BaMnS2O8 (P321); r2SCAN+U; shear modulus G 26 GPa; Young's modulus 61 GPa
Li2MgPd2 (R-3m); r2SCAN; shear modulus G 20 GPa; Young's modulus 56 GPa
SrMgS2 (R-3m); r2SCAN+rVV10; shear modulus G 38 GPa; Young's modulus 95 GPa
Sc3ZrCo2Ga2 (Pn-3m); r2SCAN; shear modulus G 57 GPa; Young's modulus 145 GPa
Ir5Y4 (P63/mmc); r2SCAN; shear modulus G 43 GPa; Young's modulus 116 GPa
Rb2CdO2 (P21/c); r2SCAN; shear modulus G 14 GPa; Young's modulus 38 GPa
Li4Ta7PoO22 (R-3); r2SCAN; shear modulus G 30 GPa; Young's modulus 85 GPa
Cd2O2H2ClF (Pmc21); r2SCAN+rVV10; shear modulus G 14 GPa; Young's modulus 38 GPa